At the r2SCAN level, Pb substituting for Bi (site 2 of 2) in a sheet of SnGeBi4Te8 (1 in 8) (remark: doubtful) shows a substitutional energy of 0.02 eV. According to HSE06, Pb substituting for Ag in Pd5AgSi (P4/mmm) (1 in 4) has a substitutional energy of -1.45 eV. At the SevenNet-l3i5 (machine-learned potential) level, Cu incorporated on the Au sublattice in Mg2YAu2 (I4/mmm, no. 139) (substituted fraction x = 1/10) shows a substitutional energy of 1.25 eV. According to PBEsol, Cu substituting for Pt in WRhPtNi (I-4m2) (1 in 8) has a substitutional energy of 1.06 eV. At the MACE-MPA-0 (machine-learned potential) level, Nb substituting for Ti in Ti3Rh2In3 (P-62m) (1 in 9) shows a substitutional energy of 0.70 eV. At the PBEsol level, In incorporated on the P sublattice in CuPN2 (I-42d, no. 122) (substituted fraction x = 1/8) shows a substitutional energy of 3.36 eV. According to PET-OMat-S+D3(BJ) (machine-learned potential), Si incorporated on the Ga sublattice (site 3 of 7) in Ga7PAs5Sb (P1, no. 1) (substituted fraction x = 1/14) has a substitutional energy of 1.00 eV. At the r2SCAN+rVV10 level, Cd incorporated on the In sublattice (site 2 of 2) in ordered Sc0.25In0.5Ga0.25N (R3m, no. 160) (substituted fraction x = 1/8) shows a substitutional energy of 1.82 eV. At the r2SCAN+rVV10 level, Bi incorporated on the Zr sublattice in barium zirconate (BaZrO3) (I4/mcm, no. 140) (substituted fraction x = 1/8) shows a substitutional energy of 8.76 eV. At the r2SCAN level, Se incorporated on the O sublattice (site 1 of 3) in a sheet of arsenic dioxide (AsO2) (substituted fraction x = 1/16) shows a substitutional energy of 1.82 eV. According to MACE-MPA-0+D3(BJ) (machine-learned potential), Bi incorporated on the Hg sublattice in MgHg2SSe2 (Cmc2_1, no. 36) (substituted fraction x = 1/12) has a substitutional energy of 0.33 eV. According to MACE-MPA-0 (machine-learned potential), Te incorporated on the P sublattice in W3P (C2, no. 5) (substituted fraction x = 1/8) has a substitutional energy of 4.15 eV. According to PET-OMat-S (machine-learned potential), Ca incorporated on the Sr sublattice in Sr2HfAlO6 (Fm-3m, no. 225) (substituted fraction x = 1/8) has a substitutional energy of 0.35 eV. At the r2SCAN+SOC level, Lu incorporated on the Sc sublattice in Sc2NiAl8 (P4/mmm, no. 123) (substituted fraction x = 1/8) shows a substitutional energy of 0.16 eV. At the PET-MAD-S 1.6 (machine-learned potential) level, Cd incorporated on the Al sublattice in Sc3Pt2Al (C2/m, no. 12) (substituted fraction x = 1/6) shows a substitutional energy of 0.56 eV. According to PET-OMAD-S (machine-learned potential), I incorporated on the Te sublattice (site 2 of 3) in ordered Cd0.25Hg0.75Te (Pmn2_1, no. 31) (substituted fraction x = 1/16) has a substitutional energy of -0.39 eV.